Computed values

Q: What does RPBE at r2SCAN's lattice give for Si at the Ge position adjacent to an O vacancy defect in tetragonal GeO2 (charge 0, C2v symmetry, local vibrational mode: the highest of 2, mainly a stretch of O-Si) (remark: its lab check passed, but had no case like this)?
A: The wave number within the harmonic approximation is 909 cm⁻¹.

Task: estimate the r2SCAN+rVV10 result for a gain peak (mostly the O-H stretch of OH bonded to two Zn) in the infrared difference spectrum (after less before, reacting groups only, field normal to the surface, 20 cm-1 line width) of the step O-H* + O-SiH2(NEt2)* → (O)2SiH2* + HNEt2 (earlier: SiH2(NEt2)2 binds at O-H and loses NEt2 as HNEt2) on a-InGaZnO4 (6.9 OH/nm²) (1.2 nm² cell) (remark: such values missed their lab check in r2SCAN+rVV10; one small patch, and a learned potential made the glass; the product may have lower forms).
Answer: wave number (harmonic) 3769 cm⁻¹

Q: What does rev-vdW-DF2 give for the band of the skeletal bend at N bonded to two C and Hf (mixed with the rock of CH3 bonded to C; the highest in wavenumber of 3 such; one mode per cell) at the reacting site after the step O-H* + Hf(NEt2)4 → O-Hf(NEt2)3* + HNEt2 on α-cristobalite SiO2(101) with 4.9 single silanols per nm² (1.6 nm² cell) (remark: such values missed their lab check in r2SCAN+rVV10; the product may have lower forms)?
A: The wave number (harmonic) is 554 cm⁻¹.

Q: What does rev-vdW-DF2 give for the band of the C-H stretch of CH bonded to two C and Ru (4 modes per cell) at the reacting site after the step Si-H* + Ru(EtCp)(dmpd) → Si-Ru(EtCp)* + Hdmpd (dmpd = 2,4-dimethylpentadienyl) on H-saturated Si(100)-2×1 (two H per dimer, one on each Si) (1.2 nm² cell) (remark: the product may have lower forms)?
A: The intensity-weighted band center in the harmonic approximation is 3131 cm⁻¹.

Task: estimate the DFT-PBEsol result for the band of the N-H stretch of weakly hydrogen-bonded NH bonded to two Si (one mode per cell) at the reacting site before the step N-HfCl3* + N2H4 → N-HfCl2(NHNH2)* + HCl (earlier: HfCl4 binds at N-H and loses Cl as HCl) on β-Si3N4(0001) with NH2 and NH coverages of 6.0 and 6.0 nm⁻² (1.5 nm² cell) (remark: such values missed their lab check in r2SCAN+rVV10).
Answer: wave number (harmonic) 3158 cm⁻¹

Q: What does r2SCAN+rVV10 give for a loss peak (mostly the antisymmetric N-H stretch of NH2 bonded to two Hf) in the infrared difference spectrum (after less before, reacting groups only, field normal to the surface, 20 cm-1 line width) of the step N-H* + HfCl4 → N-HfCl3* + HCl on aminated monoclinic HfO2(001) bearing 3.8 μ-NH2 and 3.8 μ-OH per nm² (1.1 nm² cell) (remark: such values missed their lab check in r2SCAN+rVV10; the product may have lower forms)?
A: The wave number (harmonic) is 3556 cm⁻¹.

Task: estimate the RPBE at r2SCAN's lattice result for the N self-interstitial adjacent to the N self-interstitial in wurtzite GaN (#186) (charge 0, C1 symmetry, local vibrational mode: the 2nd highest of 7 found about its light atoms, mainly a stretch of N-N).
Answer: wave number within the harmonic approximation 1163 cm⁻¹

Task: estimate the rev-vdW-DF2 result for the band of the O-H stretch of hydrogen-bonded OH bonded to two Al (the 4th highest in wavenumber of 4 such; one mode per cell) at the reacting site after the step O-H* + (O)2HfCl2* → (O)3HfCl* + HCl (earlier: HfCl4 binds at O-H and loses Cl as HCl, then the grafted group loses Cl as HCl to another O-H) on hydroxylated α-Al2O3(0001) surface with 15.3 bridging OH groups per nm² (1.4 nm² cell) (remark: such values missed their lab check in r2SCAN+rVV10; the product may have lower forms).
Answer: wave number (harmonic) 3496 cm⁻¹

Task: estimate the RPBE result for B on Ge's site next to P on Ge's site in diamond-cubic Ge (Fd-3m) (at the measured lattice, charge 0, C3v symmetry, local vibrational mode: the 3rd highest of 4, 2-fold degenerate).
Answer: harmonic wavenumber for a supercell of 64 lattice sites with single-k-point sampling 331 cm⁻¹

Task: estimate the RPBE at r2SCAN's lattice result for B at the Si position adjacent to P at the Si position in zinc-blende SiC (3C polytype, charge 0, Cs symmetry, local vibrational mode: the 3rd highest of 4, in a phonon gap) (remark: its lab check passed, but had no case like this).
Answer: wave number within the harmonic approximation 711 cm⁻¹

Task: estimate the HSE06 at r2SCAN's lattice result for Si at the In position adjacent to Si at the In position in bixbyite In2O3 (charge +2, C1 symmetry, local vibrational mode: the highest of 8 found about its light atoms, mainly a stretch of O-Si) (remark: its lab check passed, but had no case like this; further local modes may be missing).
Answer: wave number within the harmonic approximation 862 cm⁻¹

Task: estimate the DFT-PBEsol result for the band of the umbrella of CH3 bonded to Ru (one mode per cell) at the reacting site after the step InMe3 → InMe2* + Me* on p(2×2)-O on Ru(0001) at a quarter monolayer in hcp hollows (1.0 nm² cell) (remark: such values missed their lab check in r2SCAN+rVV10; another conformer than in r2SCAN+rVV10; the product may have lower forms).
Answer: wave number (harmonic) 1019 cm⁻¹

Q: What does PBEsol at r2SCAN's lattice give for O on P's site next to interstitial H in zinc-blende GaP (F-43m) (charge +2, Cs symmetry, local vibrational mode: the 2nd highest of 4, a bend or wag of H across its bond to O)?
A: The harmonic wavenumber for a supercell of 64 lattice sites with single-k-point sampling is 985 cm⁻¹.

Q: What does r2SCAN+rVV10 give for the band of the up-and-down vibration of H bonded to three Mo (mixed with the in-plane vibration of H bonded to three Mo; one mode per cell) at the reacting site after the step N2H4 → NHNH2* + H* (N2H4 dissociates at a bond to H) on Mo(110), with half a layer of O in threefold hollows (2×1) (1.1 nm² cell) (remark: such values missed their lab check in r2SCAN+rVV10; the product may have lower forms)?
A: The wave number (harmonic) is 1485 cm⁻¹ and the vibrational wavenumber in the harmonic approximation with hydrogen exchanged for deuterium is 1050 cm⁻¹.

Q: What does DFT-r2SCAN give for Al at the La position adjacent to a H interstitial in A-La2O3 (charge +1, C1 but nearly Cs symmetry, local vibrational mode: the 6th highest of 7) (remark: its lab check passed, but had no case like this)?
A: The wave number within the harmonic approximation is 628 cm⁻¹.

Task: estimate the rev-vdW-DF2 result for the band of the skeletal bend at Mo bonded to Cl, N and two O (one mode per cell) at the reacting site after the step N-H* + MoO2Cl2 → N-MoO2Cl* + HCl on TiN(111) slab with a full monolayer of NH at the lattice sites of the next N layer (0.9 nm² cell) (remark: such values missed their lab check in r2SCAN+rVV10; an idealized termination; the product may have lower forms).
Answer: wave number (harmonic) 307 cm⁻¹

Task: estimate the HSE06 at r2SCAN's lattice result for Al at the Si position adjacent to an O vacancy defect in hafnon (HfSiO4) (charge +1, Cs symmetry, local vibrational mode: the 2nd highest of 2, mostly of atoms other than the defect's Al, in a phonon gap) (remark: its lab check passed, but had no case like this).
Answer: wave number within the harmonic approximation 847 cm⁻¹

Task: estimate the HSE06 at r2SCAN's lattice result for N at the P position adjacent to a H interstitial in zinc-blende InP (charge 0, C3v symmetry, local vibrational mode: the 2nd highest of 4, a bend or wag of H across its bond to N, 2-fold degenerate).
Answer: harmonic wavenumber for a supercell of 64 lattice sites with single-k-point sampling 892 cm⁻¹

Q: What does DFT-PBEsol give for F on S's site next to O on S's site in 2H-MoS2 (P63/mmc) (2H polytype, at the measured lattice, charge 0, Cs symmetry, local vibrational mode: the 3rd highest of 4)?
A: The wave number within the harmonic approximation is 499 cm⁻¹.

Q: What does HSE06 at r2SCAN's lattice give for B on Mg's site in MgO (Fm-3m) (charge -1, C4v symmetry, local vibrational mode: the only one, mainly a stretch of O-B) (remark: its lab check passed, but had no case like this)?
A: The wave number within the harmonic approximation is 1136 cm⁻¹.

Q: What does r2SCAN+rVV10 give for the band of the antisymmetric Hf-O stretch of O bonded to Hf and three Zn (mixed with the Zn-O stretch of O bonded to Hf and three Zn; one mode per cell) at the reacting site after the step HfCl4 → HfCl3* + Cl* on bare wz-ZnO(10-10) (1.3 nm² cell) (remark: such values missed their lab check in r2SCAN+rVV10; the product may have lower forms; less sure, as it couples to atoms that were held)?
A: The wave number (harmonic) is 539 cm⁻¹.

Q: What does r2SCAN+rVV10 give for a gain peak (mostly the C-H stretch of CH3 bonded to N; the higher in wavenumber of 2 such) in the infrared difference spectrum (after less before, reacting groups only, field normal to the surface, 20 cm-1 line width) of the step SiMe3(NMe2) → SiMe3* + NMe2* on bare Al(111) (1.1 nm² cell) (remark: such values missed their lab check in r2SCAN+rVV10; the product may have lower forms)?
A: The wave number (harmonic) is 2963 cm⁻¹.